isotropic Eliashberg theory in r2SCAN gives PtCuAl2 [Fm-3m] a superconducting temperature by isotropic Eliashberg theory of 0.2 K.
HSE06 predicts that Rb3YF6 [No. 139] has a volume of 24.4 Å³ per atom.